Computed values

compound, system, method, remark, result
H at a subsurface interstitial site of Cu(111), "2.0 hydrogen atoms per nm², in the most stable of the sites lying 2.15 to 4.3 Å under the surface", rev-vdW-DF2, this method missed its lab check on pure metals, absorption energy of H relative to ½ H₂(g) (negative = exothermic) 0.50 eV; energy with respect to surface-adsorbed H 0.71 eV
subsurface N interstitial at the Mo(321) stepped surface, "1.8 nitrogen atoms per nm², in the most stable of the sites lying 2.15 to 4.3 Å under the surface", BEEF-vdW on rescaled rev-vdW-DF2 geometries, the same calculation in rev-vdW-DF2 missed its lab check on pure metals, N absorption energy E_abs referenced to gas-phase NH₃ − 3/2 H₂ (negative values are exothermic) 1.40 eV; energy with respect to surface-adsorbed N 1.98 eV
P at a subsurface interstitial site of the Al/Sc-terminated Al₃Sc(111) surface, "1.1 phosphorus atoms per nm², in the most stable of the sites lying 2.15 to 4.3 Å under the surface", rev-vdW-DF2, "this method missed its lab check on pure metals; a host atom moved far off its site; metastable, as a structure with a displaced host atom lies over 1 eV lower", P absorption energy E_abs referenced to gas-phase PH₃ − 3/2 H₂ (negative values are exothermic) 0.97 eV; energy with respect to surface-adsorbed P 2.33 eV
S at a subsurface interstitial site of Al(111), "2.0 S atoms/nm², lowest-energy site within 2.15 Å below the surface", RPBE on rescaled rev-vdW-DF2 geometries, the same calculation in rev-vdW-DF2 missed its lab check on pure metals; a host atom moved far off its site, "absorption energy (μ_S = E(H₂S) − E(H₂), gas-phase references, exothermic negative) 0.91 eV; energy with respect to surface-adsorbed S 2.36 eV"
interstitial C in the subsurface of Si-terminated IrSi(011), "axes b < a < c, 1.3 C atoms/nm², most stable site up to 2.15 Å deep", RPBE on rescaled rev-vdW-DF2 geometries, "the same calculation in rev-vdW-DF2 missed its lab check on pure metals; a whole plane shifted sideways, so it may depend on the slab's size", energy of absorption of carbon with respect to gaseous CH₄ minus 2 H₂ (negative when exothermic) 3.75 eV; energy with respect to surface-adsorbed C 0.71 eV
fluorine interstitial in the subsurface region of C54-TiSi₂(111) (Si-terminated), "axes a < b < c, 1.5 F atoms/nm², most stable site 2.15 to 4.3 Å deep", rev-vdW-DF2, this method missed its lab check on pure metals; the clean surface is partly reconstructed; a host atom moved far off its site, formation energy of absorbed fluorine from HF(g) with ½ H₂(g) as byproduct (negative means exothermic) 1.74 eV; energy with respect to surface-adsorbed F 2.91 eV
O at a subsurface interstitial site of Ir(111), "1.7 O atoms/nm², lowest-energy site within 2.15 Å below the surface", RPBE on rescaled rev-vdW-DF2 geometries, the same calculation in rev-vdW-DF2 missed its lab check on pure metals, "absorption energy (μ_O = E(H₂O) − E(H₂), gas-phase references, exothermic negative) 3.80 eV; energy with respect to surface-adsorbed O 2.99 eV"
subsurface interstitial C under the Rh(100) surface, "1.7 C atoms/nm², most stable site 2.15 to 4.3 Å deep", RPBE on rescaled rev-vdW-DF2 geometries, the same calculation in rev-vdW-DF2 missed its lab check on pure metals, energy of absorption of carbon with respect to gaseous CH₄ minus 2 H₂ (negative when exothermic) 2.25 eV; energy with respect to surface-adsorbed C 1.30 eV
subsurface interstitial P under the Al-terminated θ-CuAl2(001) surface, "1.4 P atoms/nm², most stable site 2.15 to 4.3 Å deep", RPBE on rescaled rev-vdW-DF2 geometries, "the same calculation in rev-vdW-DF2 missed its lab check on pure metals; a whole plane shifted sideways, so it may depend on the slab's size; metastable, as a structure with a displaced host atom lies lower", P absorption energy E_abs referenced to gas-phase PH₃ − 3/2 H₂ (negative values are exothermic) 1.60 eV; energy with respect to surface-adsorbed P 2.74 eV
Cl at a subsurface interstitial site of the Al/Ni-terminated NiAl(110) surface, "1.4 chlorine atoms per nm², in the most stable of the sites lying 2.15 to 4.3 Å under the surface", r2SCAN+rVV10 on rescaled rev-vdW-DF2 geometries, the same calculation in rev-vdW-DF2 missed its lab check on pure metals, formation energy of absorbed chlorine from HCl(g) with ½ H₂(g) as byproduct (negative means exothermic) 6.27 eV; energy with respect to surface-adsorbed Cl 7.41 eV
subsurface interstitial O under the Al-terminated γ-TiAl(110) surface, "indices of the four-atom cell, 1.5 O atoms/nm², most stable site up to 2.15 Å deep", rev-vdW-DF2, this method missed its lab check on pure metals, "absorption energy (μ_O = E(H₂O) − E(H₂), gas-phase references, exothermic negative) -1.47 eV; energy with respect to surface-adsorbed O 0.58 eV"
N at a subsurface interstitial site of Ta(110), "1.6 nitrogen atoms per nm², in the most stable of the sites lying 2.15 to 4.3 Å under the surface", r2SCAN+rVV10 on rescaled rev-vdW-DF2 geometries, the same calculation in rev-vdW-DF2 missed its lab check on pure metals, N absorption energy E_abs referenced to gas-phase NH₃ − 3/2 H₂ (negative values are exothermic) -2.02 eV; energy with respect to surface-adsorbed N 0.31 eV